DFT results

Crystal & Space group & System & Theory & Result & measured \\
\hline
2H-AlCuO2 & P63/mmc & uniaxial strain ∥ [1-100]: -4.5%, transverse dimensions constant & DD-RSH-CAM & calculated smallest direct gap 4.906 eV & - \\
Mg4GeSe5 & I4/m & - & r²SCAN & conduction-band effective mass 0.16 m_0 & - \\
Cs2SnHgBr6 & R-3 & +3.6% biaxial strain in the (0001) plane, other dimensions held & HSE & calculated band gap Eg 0.9 eV & - \\
rhombohedral TiBaO3 & - & +0.8% biaxial strain parallel to (0001) & r2SCANh & calculated band gap Eg 3.8 eV & TiBaO3 (P4mm): band gap 3.1 eV (undoped, approximate) \\